Relaxed structures from a DFT study of a Si dangling bond (backed by three N) near the interface of Si3N4 on the polar faces of Al0.25Ga0.75N

They can include metastable forms and reference structures, such as a clean host or a free molecule. Learned potentials proposed many of the starting structures, and made any amorphous part.

A reaction's end (Al20Ga55H21N146Si50), relaxed in HSE06:
292
Lattice="11.4786 0 0 -0.4415 11.4701 0 -0.3003 -0.2072 23.7841" pbc="T T T"
H 7.345 10.284 0.021
N 10.202 1.204 0.466
N 0.059 6.635 0.552
N 9.178 4.414 0.675
N 6.996 1.985 0.798
N 3.837 2.714 0.829
N 0.759 3.527 0.832
N 6.102 5.024 0.764
N 2.133 8.901 0.848
N 10.573 9.682 0.838
N 4.312 11.074 0.76
N 8.312 7.373 0.938
N 5.254 8.042 0.916
N 1.643 0.417 0.954
N 3.11 5.807 0.96
N 7.48 10.421 1.011
Ga 8.749 2.498 1.238
Al 0.411 1.68 1.35
Ga 10.153 7.861 1.346
Al 9.26 10.97 1.322
Ga 6.546 0.273 1.409
Ga 3.37 0.891 1.431
Ga 5.69 3.188 1.401
Ga 10.959 4.874 1.396
Ga 1.802 7.053 1.385
Al 0.846 10.191 1.423
Ga 2.586 4.095 1.456
Ga 7.842 5.571 1.452
Al 4.773 6.268 1.454
Ga 3.909 9.332 1.495
Ga 6.994 8.636 1.555
N 8.796 2.517 3.249
N 9.233 10.94 3.239
N 0.362 1.758 3.268
N 10.968 4.847 3.308
N 10.107 7.841 3.302
N 0.867 10.076 3.33
N 6.532 0.205 3.362
N 3.499 0.955 3.379
N 5.665 3.322 3.357
N 2.58 4.055 3.403
N 7.83 5.546 3.372
N 4.833 6.329 3.374
N 1.74 7.113 3.377
N 3.903 9.322 3.42
N 6.953 8.614 3.459
Ga 1.691 0.448 3.913
Ga 10.103 1.245 3.94
Ga 7.002 2.012 3.923
Al 3.047 5.828 3.922
Ga 10.552 9.65 3.933
Ga 3.907 2.754 3.987
Ga 0.807 3.521 3.963
Ga 9.208 4.285 3.952
Al 6.092 5.055 3.977
Ga -0.027 6.607 3.995
Ga 8.335 7.342 3.983
Al 5.219 8.079 4.017
Al 2.144 8.855 3.999
Ga 7.458 10.438 3.97
Ga 4.351 11.144 4.032
N 3.002 5.841 5.848
N 1.696 0.461 5.888
N 10.099 1.228 5.893
N 6.99 1.957 5.897
N 3.896 2.749 5.928
N 0.777 3.543 5.918
N 9.254 4.299 5.901
N 6.109 5.041 5.861
N -0.029 6.557 5.943
N 8.337 7.359 5.917
N 5.194 8.128 5.895
N 2.166 8.852 5.899
N 10.538 9.651 5.883
N 7.424 10.456 5.921
N 4.371 11.129 5.983
Al 6.549 0.213 6.531
Ga 8.763 2.497 6.512
Ga 5.67 3.256 6.532
Ga 2.571 4.05 6.521
Al 10.985 4.8 6.523
Ga 7.875 5.556 6.498
Ga 4.775 6.318 6.516
Al 1.724 7.093 6.49
Ga 10.115 7.873 6.534
Ga 6.977 8.644 6.505
Al 3.896 9.365 6.523
Ga 0.834 10.147 6.547
Ga 9.212 10.917 6.542
Ga 3.454 0.963 6.562
Ga 0.387 1.737 6.555
N 6.536 0.215 8.434
N 10.99 4.788 8.418
N 7.826 5.551 8.433
N 1.726 7.094 8.38
N 6.944 8.625 8.448
N 3.921 9.328 8.412
N 3.422 1 8.523
N 0.415 1.699 8.525
N 8.756 2.499 8.453
N 5.63 3.282 8.489
N 2.61 4.006 8.481
N 4.825 6.313 8.474
N 10.105 7.909 8.474
N 0.845 10.19 8.518
N 9.21 10.913 8.493
Ga 9.198 4.308 9.027
Al 6.104 5.031 9.05
Ga -0.04 6.601 9.024
Ga 8.312 7.358 9.014
Al 5.221 8.088 9.026
Ga 10.086 1.233 9.107
Ga 6.979 1.997 9.091
Al 3.896 2.756 9.102
Ga 0.842 3.513 9.129
Ga 3.019 5.813 9.09
Ga 2.152 8.856 9.108
Ga 7.425 10.408 9.084
Ga 4.309 11.132 9.063
Al 1.716 0.452 9.165
Ga 10.558 9.692 9.189
N 6.122 4.998 10.943
N -0.023 6.638 10.946
N 8.338 7.379 10.92
N 5.205 8.082 10.912
N 10.063 1.292 11.05
N 3.897 2.764 11.002
N 9.191 4.31 10.95
N 2.958 5.84 11.036
N 7.425 10.409 11.047
N 4.261 11.045 11.003
N 1.683 0.451 11.087
N 7.032 1.978 11.061
N 0.814 3.494 11.125
N 2.172 8.805 11.075
N 10.552 9.753 11.207
Ga 10.963 4.863 11.525
Ga 6.46 0.165 11.593
Al 0.349 1.705 11.644
Al 8.781 2.575 11.574
Ga 5.664 3.227 11.629
Ga 7.856 5.618 11.577
Ga 4.777 6.269 11.555
Ga 10.093 7.897 11.599
Ga 6.976 8.592 11.559
Al 3.921 9.262 11.598
Ga 3.471 0.964 11.703
Al 1.662 7.07 11.675
Ga 2.596 4.056 11.781
Ga 9.126 11.024 11.753
Ga 0.937 10.116 11.863
H 0.232 1.502 13.222
H 3.703 1.12 13.286
N 6.088 0.023 13.426
N 8.936 2.94 13.379
N 6.966 8.272 13.444
N 10.789 5.197 13.451
N 8.069 5.765 13.489
N 4.998 6.102 13.452
N 1.375 7.159 13.546
N 9.978 7.81 13.489
N 4.045 8.687 13.547
N 5.559 3.139 13.734
N 2.932 4.279 13.659
N 9.011 0.001 13.808
N 1.562 9.837 13.809
H -0.027 4.532 13.876
Si 9.144 4.561 13.92
H 4.252 9.619 13.939
H 6.527 3.397 13.951
Si 8.382 7.408 13.999
Si 5.476 7.612 14.038
Si -0.231 6.839 14.115
Si 4.531 4.654 14.213
H 0.438 2.643 14.307
Si 2.369 8.351 14.305
H 9.309 10.981 14.36
Si 5.603 1.353 14.455
Si 6.947 11.191 14.491
Si 8.834 1.723 14.565
N 0.541 3.384 15.009
Si 2.157 3.906 15.127
Si 0.892 10.609 15.108
N 7.255 1.389 15.151
N 1.523 0.81 15.382
N 10.668 10.658 15.529
N 9.191 4.314 15.587
N 3.357 2.75 15.713
N 5.677 7.66 15.749
N 8.453 7.863 15.699
N 4.653 0.48 15.773
N 10.089 1.837 15.768
N 6.576 10.178 15.789
N 4.671 4.847 15.942
N -0.412 6.789 15.867
Si 10.602 3.459 16.022
N 2.794 8.056 15.992
Si -0.102 0.813 16.135
Si 3.018 1.188 16.148
H 9.043 5.117 16.181
N 1.909 5.252 16.259
Si 7.028 8.585 16.289
Si 4.357 7.93 16.733
N 1.276 10.026 16.745
Si 4.521 3.36 16.842
Si 9.778 7.583 16.751
Si 5.26 10.867 16.774
H 6.4 2.068 16.921
Si 3.405 5.401 17.046
Si 0.451 5.753 17.014
Si -0.375 10.203 17.147
Si 2.499 9.161 17.44
N 4.236 9.575 17.375
N 11.034 4.22 17.466
N 5.677 2.372 17.578
N 2.585 1.367 17.794
N 10.285 8.921 17.785
N -0.15 0.321 17.858
N 9.32 6.438 17.934
N 3.998 6.716 17.932
N 6.838 0.13 18.028
N 7.129 8.796 18.004
N 3.487 4.021 18.065
H 2.019 0.635 18.193
Si 7.715 5.91 18.339
H 8.756 2.122 18.457
N 0.526 6.739 18.458
Si 7.372 10.385 18.737
Si 2.665 2.745 18.799
Si 10.011 3.902 18.893
Si 5.895 1.284 18.998
N 9.625 2.213 18.976
N 8.309 4.44 19.13
Si 10.463 6.498 19.226
N 2.086 8.842 19.172
Si 10.363 0.701 19.276
N 8.976 10.695 19.358
Si 6.522 8.11 19.508
Si 10.092 9.312 19.478
Si 4.241 6.288 19.632
N 4.979 -0.056 19.802
N 1.286 3.042 19.82
Si 1.551 7.269 19.773
N 10.869 4.973 19.944
N 3.802 2.309 19.989
N 5.416 4.926 20.039
N 2.527 5.874 20.104
N 9.817 7.794 20.149
N 4.907 7.918 20.077
N 6.384 2.481 20.223
N 6.653 9.742 20.168
Si 7.119 4.027 20.256
N 2.135 0.322 20.36
N 7.449 6.902 20.365
N -0.034 9.889 20.432
Si 1.715 10.063 20.413
Si 1.086 4.67 20.451
Si 3.769 0.736 20.648
Si 4.891 3.379 20.615
Si 4.804 9.738 20.636
H 6.718 6.378 20.841
Si 1.127 1.609 20.902
N 10.987 0.952 20.996
H -0.393 10.692 20.959
N 0.664 7.377 21.397
Si 8.745 7.463 21.427
H 0.126 8.242 21.353
N 3.151 9.886 21.499
Si 7.278 10.138 21.763
N 8.357 0.334 21.991
N 7.363 4.334 22.005
N 0.767 4.84 22.174
N 8.297 8.869 22.242
N 5.541 10.154 22.242
N 4.067 0.938 22.327
H 7.546 0.9 22.256
N 4.519 3.639 22.274
N 9.558 6.071 22.261
Si 9.807 1.275 22.369
N 1.671 2.306 22.39
N 10.114 3.052 22.384
H 5.476 6.127 22.405
Si -0.154 6.254 22.513
Si 8.969 4.425 22.687
Si 5.776 4.73 22.798
Si 4.057 10.825 22.792
Si 3.423 2.409 22.893
Si 0.374 3.36 22.893
H 1.899 8.68 23.612
H 10.194 9.457 23.601
H 7.956 7.315 23.715
H 4.983 7.892 23.682
